First-principles data

[the study of adsorption in BEEF-vdW (on RPBE's structures)] (103) NdNi2Si2 surface (space group I4/mmm, no. 139): BEEF-vdW ensemble uncertainty in the N adsorption energy = 0.33 eV